First-principles data

V_Ga near the Al2O3/In0.5Ga0.5As(001) interface with As termination, 5.4 Å into the In0.5Ga0.5As from interface 2, the lower As-terminated (001) face of In0.5Ga0.5As against Al2O3, at a site bonded to 4 As by TASK (remark: one site in one model; the defect moves or rebonds away from this site; includes a wider rearrangement of the stack; not converged with the cell's size; the same calculation in HSE06 missed its lab check) -> transition level above valence band of In0.5Ga0.5As (+1/-1) 0.23 eV
In_P near the pseudomorphic In0.5Ga0.5As/InP(001) heterointerface, 2.1 Å into the InP from interface 1, at a site bonded to 4 In by HISS (remark: one site in one model; the same calculation in HSE06 missed its lab check) -> transition level above valence band of In0.5Ga0.5As (+1/0) 0.24 eV, transition level above valence band of In0.5Ga0.5As (0/-1) 0.59 eV
As vacancy near the pseudomorphic In0.5Al0.5As/In0.5Ga0.5As(001) interface, 8.1 Å into the In0.5Al0.5As from interface 2, at a site bonded to 2 Al + 2 In by TASK (remark: one site in one model; a metastable level in HSE06; the same calculation in HSE06 missed its lab check) -> transition level above valence band of In0.5Ga0.5As (+1/0) 0.79 eV, transition level above valence band of In0.5Ga0.5As (0/-1) 0.54 eV